DFT results

Formula; Symmetry; System; Functional; Number of unpaired electrons outside 4f shells in charge state +1; Number of unpaired electrons outside 4f shells in charge state 0
MgHgSi2P4; I-4; Tb substitutional on Hg (TbHg); r²SCAN with HSE06 band edges; 0.00; 1